DFT (r2SCAN) run on monoclinic Al7BN8 (Cm, #8), Zn(i), atomically ordered alloy (remark: the guest may have taken a host atom's site) finished: shortest Zn–N separation, defect charge 0 = 1.94 Å